DFT results

compound; space group; method; calculated density [g cm⁻³]; E_compound − E_competing phases [meV/atom]; cohesive energy per atom [eV atom⁻¹]; electronic DOS g(EF) [per eV per atom]
LiRh2O4; No. 31; r²SCAN; 6.38; 7; 4.63; 0.37